SevenNet-0 (machine-learned potential) run on ZrHf3TaCo (Imm2, #44) finished: Voigt–Reuss–Hill shear modulus = 11.02 GPa, Young's modulus E in the Hill approximation = 32.11 GPa, frequency of the highest optical mode at Γ in the computed cell = 128.9 cm^-1, isotropic Poisson ratio (VRH) = 0.456, polycrystalline longitudinal elastic wave velocity vl = 3.348 km/s, transverse elastic wave velocity in the polycrystal = 0.950 km/s
MACE-MPA-0 (machine-learned potential) run on Mn3RuIn4Sn4 (P4, #75) finished: Voigt–Reuss–Hill shear modulus = 34.09 GPa, Young's modulus E in the Hill approximation = 85.49 GPa, frequency of the highest optical mode at Γ in the computed cell = 188.5 cm^-1, energy relative to the composition-weighted average of RuInSn and MnInSn in their P4/mbm forms = -16.85 meV atom⁻¹, isotropic Poisson ratio (VRH) = 0.254, polycrystalline longitudinal elastic wave velocity vl = 3.568 km/s
PBEsol run on LaPbSbO6 (P312, #149) finished: Voigt–Reuss–Hill shear modulus = 48.26 GPa, Young's modulus E in the Hill approximation = 128.3 GPa, C11 = 220.9 GPa, C12 = 122.2 GPa, C13 = 88.61 GPa
PET-OMat-S+D3(BJ) (machine-learned potential) run on GaGeSe (C2/m, #12) finished: Voigt–Reuss–Hill shear modulus = 21.60 GPa, Young's modulus E in the Hill approximation = 54.34 GPa, isotropic Poisson ratio (VRH) = 0.258
MACE-MPA-0 (machine-learned potential) run on Pt2Ag5 (C2/m) finished: Voigt–Reuss–Hill shear modulus = 36.65 GPa, Young's modulus E in the Hill approximation = 99.11 GPa, isotropic Poisson ratio (VRH) = 0.352, polycrystalline longitudinal elastic wave velocity vl = 3.532 km/s, transverse elastic wave velocity in the polycrystal = 1.688 km/s, elastic Debye temperature θD = 219.2 K
MACE-MPA-0+D3(BJ) (machine-learned potential) run on BaSiTe3 (P-1, #2) finished: Voigt–Reuss–Hill shear modulus = 9.91 GPa, Young's modulus E in the Hill approximation = 26.31 GPa, isotropic Poisson ratio (VRH) = 0.328, polycrystalline longitudinal elastic wave velocity vl = 2.709 km/s, transverse elastic wave velocity in the polycrystal = 1.371 km/s, elastic Debye temperature θD = 140.5 K
PET-OMat-S (machine-learned potential) run on MnFe2Pd4Ni5 (P4/mmm, #123) finished: Voigt–Reuss–Hill shear modulus = 81.08 GPa, Young's modulus E in the Hill approximation = 178.3 GPa, C11 = 146.2 GPa, C12 = 31.88 GPa, C13 = 45.80 GPa, C33 = 129.3 GPa
MACE-MPA-0 (machine-learned potential) run on HfPt2Au (P4/mmm, #123) finished: Voigt–Reuss–Hill shear modulus = 68.99 GPa, Young's modulus E in the Hill approximation = 185.4 GPa, C11 = 244.6 GPa, C12 = 196.0 GPa, C13 = 145.1 GPa, C33 = 320.3 GPa